Computed values

crystal & space group & system & theory & remark & result \\
\hline
PtNi2Si6 & I4/mmm & - & r2SCAN meta-GGA & - & density of states N(E) averaged over approximately E$_{F}$ ± 0.2 eV 0.261 states/eV per atom \\
tetragonal UPtP$_{2}$ & P4/nmm, #129 & - & HSE06 hybrid DFT & - & density of states N(E) averaged over approximately E$_{F}$ ± 0.2 eV 0.472 states/eV per atom; near-E$_{F}$ spin polarization 30.43 %; maximum local spin moment 1.721 Bohr magnetons \\
rhombohedral Fe$_{6}$PbSi & R-3m, #166 & - & DFT (PBEsol) & - & density of states N(E) averaged over approximately E$_{F}$ ± 0.2 eV 0.807 states/eV per atom; near-E$_{F}$ spin polarization -14.03 %; maximum local spin moment 2.457 Bohr magnetons; magnetocrystalline anisotropy per atom (positive favours an easy axis over an easy plane) 0.010 meV/atom; magnetocrystalline anisotropy energy density (positive for an easy axis) 0.128 MJ/m³; atomic orbital magnetic moment (most magnetic element) 0.041 Bohr magnetons \\
Mo3Cu & Pm-3n & - & r2SCAN meta-GGA & - & density of states N(E) averaged over approximately E$_{F}$ ± 0.2 eV 0.782 states/eV per atom \\
Cu2PbTe3 & Imm2 & on the lattice of Cu2SnTe3 & HSE06 hybrid DFT & - & density of states N(E) averaged over approximately E$_{F}$ ± 0.2 eV 0.102 states/eV per atom \\
Ti2Cu3 & I4/mmm & +0.5% biaxial strain in the (001) plane & optB88-vdW & - & density of states N(E) averaged over approximately E$_{F}$ ± 0.2 eV 0.876 states/eV per atom; near-E$_{F}$ spin polarization -6.38 %; maximum local spin moment 0.300 Bohr magnetons \\
Fe4Pt3Mn & Pmmm & - & v2-sregTM & - & density of states N(E) averaged over approximately E$_{F}$ ± 0.2 eV 0.752 states/eV per atom; near-E$_{F}$ spin polarization -48.39 %; maximum local spin moment 3.509 Bohr magnetons \\
hexagonal Ru$_{7}$Mo$_{3}$ & P-6m2, #187 & - & DFT (PBEsol) & - & density of states N(E) averaged over approximately E$_{F}$ ± 0.2 eV 0.936 states/eV per atom \\
rhombohedral In$_{4}$BAs$_{4}$Sb & R3m, #160 & - & DFT (PBEsol) & - & density of states N(E) averaged over approximately E$_{F}$ ± 0.2 eV 0.100 states/eV per atom \\
tetragonal Au$_{4}$Ag$_{4}$Ge & I4/mmm, #139 & - & OFR2 & - & density of states N(E) averaged over approximately E$_{F}$ ± 0.2 eV 0.298 states/eV per atom \\
orthorhombic TaCoAg & Cmcm, #63 & +1.6% [010] uniaxial strain, lateral dimensions fixed & DFT (PBEsol) & - & density of states N(E) averaged over approximately E$_{F}$ ± 0.2 eV 0.634 states/eV per atom; E$_{strained}$ − E$_{unstrained}$ 2.380 meV/atom; applied uniaxial stress (σ > 0 for tension) 3.332 GPa \\
hexagonal BaIn$_{2}$ & P6/mmm, #191 & - & WC & - & density of states N(E) averaged over approximately E$_{F}$ ± 0.2 eV 0.680 states/eV per atom; mean carrier speed at the Fermi energy 5.552 10⁵ m/s \\
orthorhombic TiNb$_{5}$NiPt & Pmm2, #25 & - & MS-PBEl & - & density of states N(E) averaged over approximately E$_{F}$ ± 0.2 eV 0.782 states/eV per atom \\
rhombohedral Rb$_{2}$Au$_{6}$SnPb & R3m, #160 & - & r2SCAN meta-GGA & - & density of states N(E) averaged over approximately E$_{F}$ ± 0.2 eV 0.117 states/eV per atom \\
hexagonal HfAuZn$_{4}$ & P6/mmm, #191 & uniaxial [0001] strain of -0.8% & OFR2 & - & density of states N(E) averaged over approximately E$_{F}$ ± 0.2 eV 0.345 states/eV per atom \\
cubic CoCuP & F-43m, #216 & - & r2SCAN meta-GGA & - & density of states N(E) averaged over approximately E$_{F}$ ± 0.2 eV 0.775 states/eV per atom; mean carrier speed at the Fermi energy 4.666 10⁵ m/s; isotropic shear modulus μ (Hill approximation) 61.68 GPa; isotropic Young's modulus in the Voigt–Reuss–Hill (VRH) scheme 166.2 GPa; c$_{11}$ 247.5 GPa; c$_{12}$ 148.0 GPa \\
WCuPb2O6 & Fm-3m & on the lattice of Pb2MnWO6 & TASK & - & density of states N(E) averaged over approximately E$_{F}$ ± 0.2 eV 0.216 states/eV per atom; near-E$_{F}$ spin polarization -100 %; maximum local spin moment 0.705 Bohr magnetons \\
MnNi3Se2S2 & Cmm2 & - & HSE06 hybrid DFT & - & density of states N(E) averaged over approximately E$_{F}$ ± 0.2 eV 0.306 states/eV per atom \\
V2Cr2Al5 & Immm & +2% biaxial strain in the (001) plane & LDA+SOC & - & density of states N(E) averaged over approximately E$_{F}$ ± 0.2 eV 0.844 states/eV per atom; maximum local spin moment 0.895 Bohr magnetons; largest orbital moment magnitude on any atom 0.004 Bohr magnetons \\
trigonal AuAgPd$_{2}$In$_{2}$ & P3m1, #156 & ε$_{biax}$ = +2% in the (0001) plane & AM05 & - & density of states N(E) averaged over approximately E$_{F}$ ± 0.2 eV 0.382 states/eV per atom \\
LaSi2 & I41/amd & on the lattice of YSi2 & r2SCAN+D3(BJ) & - & density of states N(E) averaged over approximately E$_{F}$ ± 0.2 eV 0.435 states/eV per atom \\
orthorhombic BaCa$_{2}$Al & Cmcm, #63 & - & r2SCAN-L & - & density of states N(E) averaged over approximately E$_{F}$ ± 0.2 eV 1.022 states/eV per atom \\
rhombohedral Ba$_{2}$Pd$_{6}$GaAs & R-3m, #166 & uniaxial [0001] strain of -1.5% & r2SCAN+rVV10 & doubtful: the average over energy may be far from the value at the Fermi level itself, and can even change the other way & density of states N(E) averaged over approximately E$_{F}$ ± 0.2 eV 0.280 states/eV per atom \\
orthorhombic Ta$_{2}$Ir$_{5}$Mn & Amm2, #38 & - & rSCAN & - & density of states N(E) averaged over approximately E$_{F}$ ± 0.2 eV 0.413 states/eV per atom; near-E$_{F}$ spin polarization 9.51 %; maximum local spin moment 3.494 Bohr magnetons \\
orthorhombic Ni$_{5}$Ag$_{3}$ & Fmmm, #69 & uniaxial [100] strain of -1.2% & DFT (PBEsol) & - & density of states N(E) averaged over approximately E$_{F}$ ± 0.2 eV 1.396 states/eV per atom; near-E$_{F}$ spin polarization -64.97 %; maximum local spin moment 0.480 Bohr magnetons; E$_{strained}$ − E$_{unstrained}$ 1.027 meV/atom; applied uniaxial stress (σ > 0 for tension) -2.291 GPa \\
cubic CuHf & Pm-3m, #221 & - & DFT (PBEsol) & - & density of states N(E) averaged over approximately E$_{F}$ ± 0.2 eV 1.430 states/eV per atom; mean carrier speed at the Fermi energy 2.684 10⁵ m/s \\
rhombohedral Ti$_{3}$Mo$_{2}$C$_{2}$N$_{3}$ & R3m, #160 & under 16 GPa pressure & r2SCAN+rVV10 & doubtful: the average over energy may be far from the value at the Fermi level itself, and can even change the other way & density of states N(E) averaged over approximately E$_{F}$ ± 0.2 eV 0.394 states/eV per atom \\
tetragonal FeCo$_{2}$Pd & P4/mmm, #123 & - & vdW-DF-cx & - & density of states N(E) averaged over approximately E$_{F}$ ± 0.2 eV 0.916 states/eV per atom; mean carrier speed at the Fermi energy 3.410 10⁵ m/s; near-E$_{F}$ spin polarization -65.57 %; maximum local spin moment 2.731 Bohr magnetons \\
monoclinic HfNb$_{2}$MoC$_{4}$ & C2/m, #12 & uniaxial [001] strain of -0.75% & r2SCAN meta-GGA & - & density of states N(E) averaged over approximately E$_{F}$ ± 0.2 eV 0.412 states/eV per atom; E$_{strained}$ − E$_{unstrained}$ 0.849 meV/atom; applied uniaxial stress (σ > 0 for tension) -3.151 GPa \\
rhombohedral Mn$_{2}$MoN & R3m, #160 & ε$_{biax}$ = -1% in the (11-20) plane & r2SCAN meta-GGA & - & density of states N(E) averaged over approximately E$_{F}$ ± 0.2 eV 0.764 states/eV per atom; mean carrier speed at the Fermi energy 2.556 10⁵ m/s; near-E$_{F}$ spin polarization -23.70 %; maximum local spin moment 2.652 Bohr magnetons \\
hexagonal FeRh$_{3}$ & P6$_{3}$/mmc, #194 & at the lattice parameters of NbRh$_{3}$ & DFT (PBEsol) & - & density of states N(E) averaged over approximately E$_{F}$ ± 0.2 eV 1.445 states/eV per atom; near-E$_{F}$ spin polarization 34.53 %; maximum local spin moment 3.050 Bohr magnetons \\
trigonal TiTaNbN$_{3}$ & P3m1, #156 & - & DFT-LDA & - & density of states N(E) averaged over approximately E$_{F}$ ± 0.2 eV 0.443 states/eV per atom \\